CaO9V4 [P4/n, tetragonal] by r2SCAN+U (remark: the magnetic order is undecided) -> magnetization M 0.0 μB/atom